Simulation summary

Crystal  Space group  Case  Method  Remark  Result
diamond cubic silicon  Fd-3m, No. 227  fluorine interstitial migration, path: the lowest for long-range travel, charge -1  r2SCAN  this method missed its lab check  migration volume (positive if pressure raises the barrier) 0.6 Å³; slope of the migration barrier with tensile biaxial strain in the (001) plane -4 meV/%; slope of the migration barrier with tensile strain under uniaxial stress along [110] (minimum over orientations) -41 meV/%; slope of the migration barrier with tensile strain under uniaxial stress along [110] (maximum over orientations) 37 meV/%
monoclinic HfO2  P21/c  K migration by the interstitial mechanism, path: the lowest for long-range travel along one line, charge +1  PBEsol  a rival form or path lies close; not checked against measurements  migration volume (positive if pressure raises the barrier) 8.5 Å³; slope of the migration barrier with tensile biaxial strain in the (001) plane -117 meV/%; slope of the migration barrier with tensile strain under uniaxial stress along [100] -79 meV/%